The (110) surface of CoNiSi2 (Pmm2) (8.6 Å film) was studied in r²SCAN+rVV10, where its magnetic moment equals 0.12 μ_B/atom.